First-principles data

| Crystal | Case | Method | Remark | Result |
|---|---|---|---|---|
| two-atom system of uncharged C and Br in free space | lowest-lying state found, classical elastic scattering, repulsive part of the interaction, C initially at rest, vs. Br lab kinetic energy | scalar-relativistic r2SCAN | not checked against measurements | nuclear contribution to the stopping cross section at 765 eV 429 eV Å²; nuclear contribution to the stopping cross section at 2296 eV 713 eV Å²; nuclear contribution to the stopping cross section at 7653 eV 1060 eV Å²; nuclear contribution to the stopping cross section at 22958 eV 1350 eV Å² |
| two-atom system of uncharged Fe and Lu in free space | lowest-lying state found, classical elastic scattering, repulsive part of the interaction, Lu initially at rest, vs. Fe lab kinetic energy | scalar-relativistic r2SCAN | not checked against measurements | nuclear contribution to the stopping cross section at 132 eV 182 eV Å²; nuclear contribution to the stopping cross section at 396 eV 364 eV Å²; nuclear contribution to the stopping cross section at 1319 eV 721 eV Å²; nuclear contribution to the stopping cross section at 3958 eV 1200 eV Å² |
| two-atom system of uncharged Sr and Hg in free space | lowest-lying state found, classical elastic scattering, repulsive part of the interaction, Sr initially at rest, vs. Hg lab kinetic energy | scalar-relativistic r2SCAN | not checked against measurements | nuclear contribution to the stopping cross section at 329 eV 755 eV Å²; nuclear contribution to the stopping cross section at 987 eV 1440 eV Å²; nuclear contribution to the stopping cross section at 3289 eV 2770 eV Å²; nuclear contribution to the stopping cross section at 9868 eV 4560 eV Å² |
| two-atom system of uncharged Ag and I in free space | lowest-lying state found, classical elastic scattering, repulsive part of the interaction, I initially at rest, vs. Ag lab kinetic energy | scalar-relativistic r2SCAN | not checked against measurements | nuclear contribution to the stopping cross section at 185 eV 494 eV Å²; nuclear contribution to the stopping cross section at 555 eV 983 eV Å²; nuclear contribution to the stopping cross section at 1850 eV 1870 eV Å²; nuclear contribution to the stopping cross section at 5550 eV 3030 eV Å² |
| two-atom system of uncharged C and N in free space | lowest-lying state found, classical elastic scattering, repulsive part of the interaction, C initially at rest, vs. N lab kinetic energy | scalar-relativistic r2SCAN | not checked against measurements | nuclear contribution to the stopping cross section at 217 eV 122 eV Å²; nuclear contribution to the stopping cross section at 650 eV 187 eV Å²; nuclear contribution to the stopping cross section at 2166 eV 219 eV Å²; nuclear contribution to the stopping cross section at 6499 eV 214 eV Å² |
| two-atom system of uncharged Ni and Xe in free space | lowest-lying state found, classical elastic scattering, repulsive part of the interaction, Xe initially at rest, vs. Ni lab kinetic energy | scalar-relativistic r2SCAN | not checked against measurements | nuclear contribution to the stopping cross section at 145 eV 265 eV Å²; nuclear contribution to the stopping cross section at 434 eV 515 eV Å²; nuclear contribution to the stopping cross section at 1447 eV 964 eV Å²; nuclear contribution to the stopping cross section at 4341 eV 1530 eV Å² |
| two-atom system of uncharged Rb and Mo in free space | lowest-lying state found, classical elastic scattering, repulsive part of the interaction, Mo initially at rest, vs. Rb lab kinetic energy | scalar-relativistic r2SCAN | not checked against measurements | nuclear contribution to the stopping cross section at 189 eV 462 eV Å²; nuclear contribution to the stopping cross section at 567 eV 868 eV Å²; nuclear contribution to the stopping cross section at 1891 eV 1550 eV Å²; nuclear contribution to the stopping cross section at 5672 eV 2410 eV Å² |
| two-atom system of uncharged V and Sb in free space | lowest-lying state found, classical elastic scattering, repulsive part of the interaction, V initially at rest, vs. Sb lab kinetic energy | scalar-relativistic r2SCAN | not checked against measurements | nuclear contribution to the stopping cross section at 339 eV 652 eV Å²; nuclear contribution to the stopping cross section at 1017 eV 1190 eV Å²; nuclear contribution to the stopping cross section at 3390 eV 2050 eV Å²; nuclear contribution to the stopping cross section at 10171 eV 3190 eV Å² |
| two-atom system of uncharged Te and Hf in free space | lowest-lying state found, classical elastic scattering, repulsive part of the interaction, Te initially at rest, vs. Hf lab kinetic energy | scalar-relativistic r2SCAN | not checked against measurements | nuclear contribution to the stopping cross section at 240 eV 666 eV Å²; nuclear contribution to the stopping cross section at 720 eV 1280 eV Å²; nuclear contribution to the stopping cross section at 2399 eV 2410 eV Å²; nuclear contribution to the stopping cross section at 7196 eV 4070 eV Å² |
| two-atom system of uncharged Fe and Pb in free space | lowest-lying state found, classical elastic scattering, repulsive part of the interaction, Fe initially at rest, vs. Pb lab kinetic energy | scalar-relativistic r2SCAN | not checked against measurements | nuclear contribution to the stopping cross section at 471 eV 757 eV Å²; nuclear contribution to the stopping cross section at 1413 eV 1430 eV Å²; nuclear contribution to the stopping cross section at 4710 eV 2620 eV Å²; nuclear contribution to the stopping cross section at 14131 eV 4340 eV Å² |
| two-atom system of uncharged Tc and Pd in free space | lowest-lying state found, classical elastic scattering, repulsive part of the interaction, Pd initially at rest, vs. Tc lab kinetic energy | scalar-relativistic r2SCAN | not checked against measurements | nuclear contribution to the stopping cross section at 192 eV 440 eV Å²; nuclear contribution to the stopping cross section at 576 eV 877 eV Å²; nuclear contribution to the stopping cross section at 1920 eV 1720 eV Å²; nuclear contribution to the stopping cross section at 5760 eV 2820 eV Å² |
| two-atom system of uncharged W and Bi in free space | lowest-lying state found, classical elastic scattering, repulsive part of the interaction, W initially at rest, vs. Bi lab kinetic energy | scalar-relativistic r2SCAN | not checked against measurements | nuclear contribution to the stopping cross section at 214 eV 653 eV Å²; nuclear contribution to the stopping cross section at 641 eV 1270 eV Å²; nuclear contribution to the stopping cross section at 2137 eV 2480 eV Å²; nuclear contribution to the stopping cross section at 6410 eV 4310 eV Å² |
| an isolated pair of neutral Cr and Pb atoms | lowest electronic state found, classical scattering by the repulsive part of the potential, Pb striking Cr at rest, by laboratory energy | scalar-relativistic r2SCAN | not checked against measurements | nuclear contribution to the stopping cross section at 498 eV 789 eV Å²; nuclear contribution to the stopping cross section at 1495 eV 1450 eV Å²; nuclear contribution to the stopping cross section at 4985 eV 2630 eV Å²; nuclear contribution to the stopping cross section at 14955 eV 4290 eV Å² |
| an isolated pair of neutral Ge and Se atoms | lowest electronic state found, classical scattering by the repulsive part of the potential, Se striking Ge at rest, by laboratory energy | scalar-relativistic r2SCAN | not checked against measurements | nuclear contribution to the stopping cross section at 209 eV 405 eV Å²; nuclear contribution to the stopping cross section at 626 eV 760 eV Å²; nuclear contribution to the stopping cross section at 2087 eV 1430 eV Å²; nuclear contribution to the stopping cross section at 6262 eV 2210 eV Å² |
| two-atom system of uncharged Ba and Ir in free space | lowest-lying state found, classical elastic scattering, repulsive part of the interaction, Ir initially at rest, vs. Ba lab kinetic energy | scalar-relativistic r2SCAN | not checked against measurements | nuclear contribution to the stopping cross section at 171 eV 460 eV Å²; nuclear contribution to the stopping cross section at 514 eV 945 eV Å²; nuclear contribution to the stopping cross section at 1714 eV 1870 eV Å²; nuclear contribution to the stopping cross section at 5143 eV 3160 eV Å² |
| two-atom system of uncharged Li and Se in free space | lowest-lying state found, classical elastic scattering, repulsive part of the interaction, Li initially at rest, vs. Se lab kinetic energy | scalar-relativistic r2SCAN | not checked against measurements | nuclear contribution to the stopping cross section at 1238 eV 323 eV Å²; nuclear contribution to the stopping cross section at 3714 eV 497 eV Å²; nuclear contribution to the stopping cross section at 12379 eV 661 eV Å²; nuclear contribution to the stopping cross section at 37137 eV 739 eV Å² |